GaAlSbBi, (11-20) film, about 9 Å thick (on the ordered crystal's own axes)
functional: PBE+D3(BJ)
conduction band minimum below the vacuum level: 3.85 eV

wurtzite magnesium selenide in P6₃mc, no. 186
functional: PBEsol
volume: 26.2 Å^3/atom